We ran PBEsol+D3(BJ) on C₅H₅ClIAs (space group P2₁/m) (at 2 GPa) and found that its hole effective mass m_h* harmonically averaged over directions is 2.407 m_0.
We ran r²SCAN on ScAg₂GaS₄ (space group P1) and found that its hole effective mass m_h* harmonically averaged over directions is 2.613 m_0 and its ΔE relative to the I-4 configuration is -0.293 meV atom⁻¹.
When ScAlSi₂ (space group P-3m1) is calculated with HSE, the E_f is -0.36 eV per atom.
We ran r²SCAN on Cu₇In (space group Fm-3m) and found that its E_f is 0.04 eV per atom.
When C₁₂H₈N₂Te₄ (space group P-1) is calculated with r²SCAN+D3(BJ), the DOS near E_F (about ±0.4 eV) is 0.086 states/eV per atom.
We ran GGA-PBEsol on MgZrPd (space group P-62m) and found that its K_0 is 110 GPa.
When AuPb (space group P6₃/mmc) (keeping the AuSn lattice) is calculated with GGA-PBEsol, the K_0 is 120 GPa.
When Ca2SiSe4 (space group Cmmm) is calculated with GGA-PBEsol (remark: without LO-TO splitting), the highest Γ-point phonon frequency is 362 cm⁻¹.
We ran GGA-PBEsol on an atomically thin sheet of ZrSiTe (uniaxial strain ε_xx = +2%, x ∥ shortest lattice vector) and found that its E_vac − E_F is 4.79 eV.
When ordered ScVSi₀.₅Ge₀.₅ (space group I4mm) is calculated with GGA-PBEsol, the E_f is -0.64 eV per atom.
We ran GGA-PBEsol on ZrCr2Ge2 (space group I4/mmm) (at 7.5 GPa) and found that its a-axis lattice constant is 3.697 Å, its c-axis lattice parameter is 10.72 Å, its mass per unit volume is 7.715 g/cm3, its mean nearest-neighbour distance is 2.473 Å and its average nearest-neighbor distance at the 16-coordinate Zr site is 3.063 Å.
We ran GGA-PBEsol on TiMnIrPt (space group Pmmm) and found that its DOS near E_F (about ±0.2 eV) is 0.880 states/eV per atom, its average electron speed at the Fermi level is 3.717 10⁵ m/s, its spin polarization P close to the Fermi level is -29.07 %, its maximum local spin moment is 2.567 Bohr magnetons, its m_L (most magnetic element) is 0.069 Bohr magnetons and its Hill-averaged shear modulus G_H is 123.2 GPa.
When C₈H₅ClN₄ (space group P-1) is calculated with DFT-LDA, the theoretical E_g is 2.38 eV.
We ran r²SCAN on GdCoGe₃ (space group Cmmm) and found that its V/N is 18.1 A^3/atom.
We ran HSE on Pb₂SiS₄ (space group Ama2) and found that its theoretical direct band gap is 2.548 eV.
We ran BLYP+D3 on CClN (space group I4mm) (remark: doubtful: it relaxed to a cell whose proportions differ from the given one's by over 8%) and found that its CBM effective mass is 1.29 m_0.